DFT results

| crystal | case | theory | remark | result |
|---|---|---|---|---|
| indium gallium oxide (amorphous, 2 In per 1 Ga) | O atom (neighbours Ga at 1.80 Å (which has 4 O), Ga at 1.92 Å (5 O), In at 2.16 Å (6 O)), defect-free quenched configuration #5, spectral broadening 1 eV, measured ZnO peak used as the energy calibration standard | r²SCAN with a full core hole | not checked against measurements; a learned potential made the glass | maximum cross-section σ$_{max}$ of the 1st of 3 O K-edge absorption peaks 0.97 Mb; cross section at the 2nd of 3 maxima in the O K-edge NEXAFS 0.80 Mb; oxygen K-edge X-ray absorption cross section at peak 3 of 3 0.37 Mb |
| gallium zinc oxide (amorphous, 1 Ga per 1 Zn) | O atom (neighbours Ga at 1.88 Å (which has 4 O), Zn at 1.97 Å (4 O), Ga at 2.00 Å (6 O)), defect-free quenched configuration #7, spectral broadening 1 eV, measured ZnO peak used as the energy calibration standard | r²SCAN with half a core hole | not checked against measurements; a learned potential made the glass | maximum cross-section σ$_{max}$ of the 1st of 2 O K-edge absorption peaks 1.43 Mb; cross section at the 2nd of 2 maxima in the O K-edge NEXAFS 0.86 Mb |
| gallium zinc oxide (amorphous, 2 Ga per 1 Zn) | O atom (neighbours Ga at 1.81 Å (which has 4 O), Zn at 1.93 Å (4 O), Zn at 1.95 Å (4 O)), defect-free quenched configuration #7, spectral broadening 1 eV, measured ZnO peak used as the energy calibration standard | LAK with a full core hole on r²SCAN geometries | not checked against measurements; a learned potential made the glass | maximum cross-section σ$_{max}$ of the 1st of 2 O K-edge absorption peaks 0.93 Mb; cross section at the 2nd of 2 maxima in the O K-edge NEXAFS 0.39 Mb |
| non-crystalline In$_2$O$_3$ | O atom (neighbours In at 2.03 Å (which has 4 O), In at 2.13 Å (6 O), In at 2.15 Å (5 O)), defect-free quenched configuration #7, spectral broadening 1 eV, measured ZnO peak used as the energy calibration standard | r²SCAN with half a core hole | not checked against measurements; a learned potential made the glass | maximum cross-section σ$_{max}$ of the 1st of 2 O K-edge absorption peaks 1.07 Mb; cross section at the 2nd of 2 maxima in the O K-edge NEXAFS 0.77 Mb |
| gallium zinc oxide (amorphous, 5 Ga per 1 Zn) | O atom (neighbours Ga at 1.89 Å (which has 4 O), Ga at 1.93 Å (4 O), Ga at 2.07 Å (4 O); 3.15 Å from the defect) at an O vacancy (charge +2; the missing O was bonded to 2 Ga and 2 Zn; nearest metals Ga at 2.2 Å, Ga at 2.4 Å, Zn at 2.5 Å, Zn at 2.8 Å and Ga at 3.4 Å), broadening = 1 eV, energy calibrated to expt. ZnO peak | r²SCAN with half a core hole | not checked against measurements; a learned potential made the glass | maximum cross-section σ$_{max}$ of the 1st of 2 O K-edge absorption peaks 1.20 Mb; cross section at the 2nd of 2 maxima in the O K-edge NEXAFS 1.14 Mb |
| non-crystalline In–Ga–Zn oxide with [In]:[Ga]:[Zn] = 2:3:1 | O atom (neighbours Ga at 1.96 Å (which has 5 O), Zn at 2.06 Å (5 O), In at 2.11 Å (5 O), In at 2.32 Å (5 O); 2.42 Å from the defect) at an O vacancy (charge +2; the missing O was bonded to 2 In, 1 Ga and 1 Zn; nearest metals In at 2.1 Å, Ga at 2.2 Å, In at 2.3 Å, Zn at 2.6 Å and In at 3.2 Å), broadening = 1 eV, energy calibrated to expt. ZnO peak | r²SCAN with half a core hole | not checked against measurements; a learned potential made the glass | maximum cross-section σ$_{max}$ of the 1st of 2 O K-edge absorption peaks 1.16 Mb; cross section at the 2nd of 2 maxima in the O K-edge NEXAFS 0.42 Mb |
| indium gallium oxide (amorphous, 1 In per 5 Ga) | O atom (neighbours Ga at 1.87 Å (which has 4 O), Ga at 2.06 Å (5 O), In at 2.12 Å (6 O)), defect-free quenched configuration #4, spectral broadening 1 eV, measured ZnO peak used as the energy calibration standard | r²SCAN with half a core hole | not checked against measurements; a learned potential made the glass | maximum cross-section σ$_{max}$ of the 1st of 3 O K-edge absorption peaks 1.26 Mb; cross section at the 2nd of 3 maxima in the O K-edge NEXAFS 0.76 Mb; oxygen K-edge X-ray absorption cross section at peak 3 of 3 1.06 Mb |
| gallium zinc oxide (amorphous, 1 Ga per 5 Zn) | O atom (neighbours Ga at 1.81 Å (which has 4 O), Zn at 1.93 Å (4 O), Zn at 1.96 Å (4 O)), defect-free quenched configuration #4, spectral broadening 1 eV, measured ZnO peak used as the energy calibration standard | r²SCAN with half a core hole | not checked against measurements; a learned potential made the glass | maximum cross-section σ$_{max}$ of the 1st of 3 O K-edge absorption peaks 0.96 Mb; cross section at the 2nd of 3 maxima in the O K-edge NEXAFS 1.18 Mb; oxygen K-edge X-ray absorption cross section at peak 3 of 3 0.53 Mb |
| gallium zinc oxide (amorphous, 1 Ga per 2 Zn) | O atom (neighbours Zn at 1.95 Å (which has 3 O), Zn at 1.96 Å (4 O), Zn at 1.98 Å (5 O), Zn at 1.99 Å (4 O); 2.65 Å from the defect) at an O vacancy (charge 0; the missing O was bonded to 1 Ga and 3 Zn; nearest metals Zn at 1.4 Å, Ga at 1.7 Å, Zn at 1.9 Å, Zn at 2.4 Å and Zn at 3.4 Å), broadening = 1 eV, energy calibrated to expt. ZnO peak | r²SCAN with a full core hole | not checked against measurements; a learned potential made the glass | maximum cross-section σ$_{max}$ of the 1st of 3 O K-edge absorption peaks 0.79 Mb; cross section at the 2nd of 3 maxima in the O K-edge NEXAFS 1.05 Mb; oxygen K-edge X-ray absorption cross section at peak 3 of 3 0.48 Mb |
| non-crystalline In–Ga–Zn oxide with [In]:[Ga]:[Zn] = 2:1:3 | O atom (neighbours Ga at 1.85 Å (which has 4 O), In at 2.03 Å (4 O), In at 2.18 Å (5 O); 2.21 Å from the defect) at an O vacancy (charge +2; the missing O was bonded to 3 In and 1 Ga; nearest metals In at 2.2 Å, In at 2.3 Å, In at 2.5 Å, Ga at 2.6 Å and Ga at 3.1 Å), broadening = 1 eV, energy calibrated to expt. ZnO peak | r²SCAN with a full core hole | not checked against measurements; a learned potential made the glass | maximum cross-section σ$_{max}$ of the 1st of 4 O K-edge absorption peaks 0.75 Mb; cross section at the 2nd of 4 maxima in the O K-edge NEXAFS 0.70 Mb; oxygen K-edge X-ray absorption cross section at peak 3 of 4 0.91 Mb; oxygen K-edge X-ray absorption cross section at peak 4 of 4 0.47 Mb |
| non-crystalline In–Ga–Zn oxide with [In]:[Ga]:[Zn] = 3:2:1 | O atom (neighbours Ga at 1.87 Å (which has 4 O), Zn at 1.91 Å (3 O), In at 2.18 Å (5 O), In at 2.48 Å (6 O); 2.47 Å from the defect) at an O vacancy (charge +2; the missing O was bonded to 2 In, 1 Ga and 1 Zn; nearest metals In at 2.3 Å, In at 2.3 Å, Ga at 2.3 Å, Zn at 2.4 Å and Ga at 3.6 Å), broadening = 1 eV, energy calibrated to expt. ZnO peak | r²SCAN with half a core hole | not checked against measurements; a learned potential made the glass; includes a lasting rearrangement of the glass | maximum cross-section σ$_{max}$ of the 1st of 2 O K-edge absorption peaks 1.50 Mb; cross section at the 2nd of 2 maxima in the O K-edge NEXAFS 0.95 Mb |
| indium zinc oxide (amorphous, 1 In per 5 Zn) | O atom (neighbours Zn at 1.93 Å (which has 4 O), Zn at 1.96 Å (4 O), Zn at 2.00 Å (4 O), In at 2.15 Å (5 O)), defect-free quenched configuration #3, spectral broadening 1 eV, measured ZnO peak used as the energy calibration standard | LAK with a full core hole on r²SCAN geometries | not checked against measurements; a learned potential made the glass | maximum cross-section σ$_{max}$ of the 1st of 5 O K-edge absorption peaks 0.81 Mb; cross section at the 2nd of 5 maxima in the O K-edge NEXAFS 0.87 Mb; oxygen K-edge X-ray absorption cross section at peak 3 of 5 1.01 Mb; oxygen K-edge X-ray absorption cross section at peak 4 of 5 0.52 Mb; oxygen K-edge X-ray absorption cross section at peak 5 of 5 0.47 Mb |
| non-crystalline In–Ga–Zn oxide with [In]:[Ga]:[Zn] = 1:4:1 | O atom (neighbours Zn at 1.89 Å (which has 4 O), In at 2.01 Å (5 O), In at 2.12 Å (6 O)), defect-free quenched configuration #5, spectral broadening 1 eV, measured ZnO peak used as the energy calibration standard | r²SCAN with half a core hole | not checked against measurements; a learned potential made the glass | maximum cross-section σ$_{max}$ of the 1st of 4 O K-edge absorption peaks 0.90 Mb; cross section at the 2nd of 4 maxima in the O K-edge NEXAFS 1.04 Mb; oxygen K-edge X-ray absorption cross section at peak 3 of 4 0.66 Mb; oxygen K-edge X-ray absorption cross section at peak 4 of 4 0.47 Mb |
| low-density amorphous InGaZnO$_4$ (5.24 g/cm³) | O atom (of a hydroxyl; neighbours Zn at 2.11 Å (which has 4 O), In at 2.28 Å (6 O), In at 2.37 Å (6 O); H at 0.975 Å; 0.97 Å from the defect) at interstitial H (charge +1; as a hydroxyl; nearest metals Zn at 2.5 Å, Zn at 2.5 Å, In at 2.8 Å, In at 2.8 Å and Ga at 2.9 Å), broadening = 1 eV, energy calibrated to expt. ZnO peak | r²SCAN with half a core hole | not checked against measurements; a learned potential made the glass; includes a lasting rearrangement of the glass | maximum cross-section σ$_{max}$ of the 1st of 2 O K-edge absorption peaks 1.08 Mb; cross section at the 2nd of 2 maxima in the O K-edge NEXAFS 1.45 Mb |
| non-crystalline In–Ga–Zn oxide with [In]:[Ga]:[Zn] = 3:1:1 | O atom (neighbours In at 2.05 Å (which has 6 O), In at 2.05 Å (6 O), In at 2.11 Å (6 O)), defect-free quenched configuration #7, spectral broadening 1 eV, measured ZnO peak used as the energy calibration standard | r²SCAN with a full core hole | not checked against measurements; a learned potential made the glass | maximum cross-section σ$_{max}$ of the 1st of 3 O K-edge absorption peaks 1.04 Mb; cross section at the 2nd of 3 maxima in the O K-edge NEXAFS 0.56 Mb; oxygen K-edge X-ray absorption cross section at peak 3 of 3 0.79 Mb |
| non-crystalline In–Ga–Zn oxide with [In]:[Ga]:[Zn] = 2:2:1 | O atom (neighbours Ga at 1.86 Å (which has 4 O), Ga at 1.88 Å (4 O), In at 2.18 Å (5 O)), defect-free quenched configuration #6, spectral broadening 1 eV, measured ZnO peak used as the energy calibration standard | r²SCAN with half a core hole | not checked against measurements; a learned potential made the glass | maximum cross-section σ$_{max}$ of the 1st of 2 O K-edge absorption peaks 1.25 Mb; cross section at the 2nd of 2 maxima in the O K-edge NEXAFS 0.45 Mb |
| amorphous In-Zn oxide (In:Zn = 1:2) | O atom (neighbours Zn at 1.92 Å (which has 3 O), Zn at 1.93 Å (4 O), Zn at 1.97 Å (4 O), Zn at 2.13 Å (5 O); 3.31 Å from the defect) at an O vacancy (charge +2; the missing O was bonded to 1 In and 3 Zn; nearest metals Zn at 2.3 Å, In at 2.4 Å, Zn at 2.8 Å, Zn at 2.9 Å and Zn at 3.0 Å), 1 eV broadening, energy scale calibrated to ZnO's measured peak | LAK with a full core hole on r²SCAN geometries | not checked against measurements; a learned potential made the glass | maximum cross-section σ$_{max}$ of the 1st of 3 O K-edge absorption peaks 0.98 Mb; cross section at the 2nd of 3 maxima in the O K-edge NEXAFS 0.75 Mb; oxygen K-edge X-ray absorption cross section at peak 3 of 3 0.36 Mb |
| indium gallium oxide (amorphous, 1 In per 2 Ga) | O atom (neighbours Ga at 1.80 Å (which has 4 O), In at 2.02 Å (6 O), In at 2.22 Å (7 O)), defect-free quenched configuration #7, spectral broadening 1 eV, measured ZnO peak used as the energy calibration standard | r²SCAN with a full core hole | not checked against measurements; a learned potential made the glass | maximum cross-section σ$_{max}$ of the 1st of 3 O K-edge absorption peaks 0.92 Mb; cross section at the 2nd of 3 maxima in the O K-edge NEXAFS 0.78 Mb; oxygen K-edge X-ray absorption cross section at peak 3 of 3 0.65 Mb |
| amorphous In-Ga-Zn oxide (In:Ga:Zn = 1:3:6) | O atom (neighbours Zn at 1.90 Å (which has 4 O), Zn at 1.97 Å (4 O), In at 2.11 Å (6 O)), defect-free, quenched sample 8, 1 eV broadening, energy scale calibrated to ZnO's measured peak | r²SCAN with a full core hole | not checked against measurements; a learned potential made the glass | peak photoabsorption cross section in the single-peaked O K-edge spectrum 1.02 Mb |
| indium zinc oxide (amorphous, 2 In per 1 Zn) | O atom (neighbours Zn at 2.06 Å (which has 4 O), In at 2.12 Å (5 O), In at 2.17 Å (6 O), In at 2.37 Å (6 O)), defect-free quenched configuration #6, spectral broadening 1 eV, measured ZnO peak used as the energy calibration standard | r²SCAN with a full core hole | not checked against measurements; a learned potential made the glass | maximum cross-section σ$_{max}$ of the 1st of 4 O K-edge absorption peaks 0.94 Mb; cross section at the 2nd of 4 maxima in the O K-edge NEXAFS 0.81 Mb; oxygen K-edge X-ray absorption cross section at peak 3 of 4 0.43 Mb; oxygen K-edge X-ray absorption cross section at peak 4 of 4 0.34 Mb |
| non-crystalline In–Ga–Zn oxide with [In]:[Ga]:[Zn] = 1:1:2 | O atom (neighbours Ga at 1.86 Å (which has 4 O), Zn at 1.94 Å (4 O), Zn at 2.01 Å (4 O), In at 2.32 Å (6 O)), defect-free quenched configuration #7, spectral broadening 1 eV, measured ZnO peak used as the energy calibration standard | LAK with a full core hole on r²SCAN geometries | not checked against measurements; a learned potential made the glass | maximum cross-section σ$_{max}$ of the 1st of 2 O K-edge absorption peaks 1.15 Mb; cross section at the 2nd of 2 maxima in the O K-edge NEXAFS 1.12 Mb |
| non-crystalline In–Ga–Zn oxide with [In]:[Ga]:[Zn] = 5:1:6 | O atom (neighbours Ga at 1.90 Å (which has 4 O), Zn at 2.07 Å (4 O), Zn at 2.19 Å (4 O), In at 2.28 Å (5 O)), defect-free quenched configuration #5, spectral broadening 1 eV, measured ZnO peak used as the energy calibration standard | r²SCAN with half a core hole | not checked against measurements; a learned potential made the glass | peak photoabsorption cross section in the single-peaked O K-edge spectrum 1.32 Mb |
| non-crystalline In–Ga–Zn oxide with [In]:[Ga]:[Zn] = 2:1:2 | O atom (neighbours Ga at 1.93 Å (which has 3 O), In at 2.06 Å (5 O), In at 2.08 Å (4 O); 2.99 Å from the defect) at an O vacancy (charge 0; the missing O was bonded to 1 In, 1 Ga and 1 Zn; nearest metals Ga at 1.7 Å, Zn at 1.8 Å, Zn at 2.6 Å, In at 2.9 Å and Ga at 3.7 Å), broadening = 1 eV, energy calibrated to expt. ZnO peak | r²SCAN with a full core hole | not checked against measurements; a learned potential made the glass | maximum cross-section σ$_{max}$ of the 1st of 2 O K-edge absorption peaks 0.96 Mb; cross section at the 2nd of 2 maxima in the O K-edge NEXAFS 0.67 Mb |
| amorphous In-Ga-Zn oxide (In:Ga:Zn = 1:3:2) | O atom (neighbours Zn at 1.89 Å (which has 3 O), Zn at 1.96 Å (4 O), Zn at 2.00 Å (4 O), Zn at 2.10 Å (4 O); 2.46 Å from the defect) at an O vacancy (charge +2; the missing O was bonded to 1 In, 1 Ga and 2 Zn; nearest metals Ga at 1.9 Å, Zn at 2.3 Å, Zn at 2.3 Å, In at 2.8 Å and Zn at 3.4 Å), 1 eV broadening, energy scale calibrated to ZnO's measured peak | r²SCAN with a full core hole | not checked against measurements; a learned potential made the glass | maximum cross-section σ$_{max}$ of the 1st of 4 O K-edge absorption peaks 0.99 Mb; cross section at the 2nd of 4 maxima in the O K-edge NEXAFS 0.97 Mb; oxygen K-edge X-ray absorption cross section at peak 3 of 4 0.47 Mb; oxygen K-edge X-ray absorption cross section at peak 4 of 4 0.41 Mb |